harmonic transition-state theory on optB88-vdW//rev-vdW-DF2 gives the reaction Ir(C2H4)2(acac)* → Ir(CH3C(O)CC(CH3)O)(C2H4)2* + H* on Ir(111) precovered with 2.5 acac per nm² (1.61 nm² cell, acac: acetylacetonate) (remark: the same calculation in rev-vdW-DF2 missed its lab check on clean surfaces' barriers; the barrier may be far too high, as the path may not begin at the reactant's lowest pose; may be too fast, as any rise to the separated fragments isn't counted) a log10 of the rate constant of the forward reaction in s⁻¹ at 200 °C of -4.8, a log10 of the rate constant of the forward reaction in s⁻¹ at 300 °C of -2.4 and a log10 of the rate constant of the forward reaction in s⁻¹ at 400 °C of -0.7.
harmonic transition-state theory on r²SCAN+rVV10//rev-vdW-DF2 gives HCOOH* → COOH* + H* on Ru(0001) with 1.9 nm⁻² of preadsorbed 1,3-cyclohexadiene (1.59 nm² cell, chd: 1,3-cyclohexadiene) (remark: the same calculation in rev-vdW-DF2 missed its lab check on clean surfaces' barriers) a log10 of the rate constant of the forward reaction in s⁻¹ at 200 °C of 12.4, a log10 of the rate constant of the forward reaction in s⁻¹ at 300 °C of 12.4, a log10 of the rate constant of the forward reaction in s⁻¹ at 400 °C of 12.5 and a log10(k$_{rev}$/s⁻¹) at 300 °C, per site at unit coverages of 3.0.
harmonic transition-state theory on r²SCAN+rVV10//rev-vdW-DF2 predicts that the reaction Rh(EtCp)(CO)2* → Rh(CO)2* + (EtCp)* on Rh(111) precovered with 10.2 H per nm² (1.57 nm² cell) (remark: the same calculation in rev-vdW-DF2 missed its lab check on clean surfaces' barriers; DFT didn't follow the whole path; the slab's lower magnetic state isn't used; may be too fast, as any rise to the separated fragments isn't counted) has a log10 of the rate constant of the forward reaction in s⁻¹ at 200 °C of 5.5, a log10 of the rate constant of the forward reaction in s⁻¹ at 300 °C of 6.9, a log10 of the rate constant of the forward reaction in s⁻¹ at 400 °C of 7.9 and a log10 of the reactive sticking probability at 300 °C, assuming no blocking by the layer of 0.0.
harmonic transition-state theory on r²SCAN+rVV10//rev-vdW-DF2 predicts that the surface step H$_2$O* + Cl* → HCl* + OH* on an Mo(110) slab carrying 8.9 preadsorbed Cl atoms per nm² (1.12 nm² cell) (remark: the same calculation in rev-vdW-DF2 missed its lab check on clean surfaces' barriers; the layer rearranges into a higher form than its reference, and a lower one may exist) has a common logarithm of the rate constant of the forward reaction in s⁻¹ per site, at 200 °C and unit coverages of 3.8, a common logarithm of the rate constant of the forward reaction in s⁻¹ per site, at 300 °C and unit coverages of 4.7, a common logarithm of the rate constant of the forward reaction in s⁻¹ per site, at 400 °C and unit coverages of 5.4 and a log10(k$_{rev}$/s⁻¹) at 300 °C, per site at unit coverages of 5.2.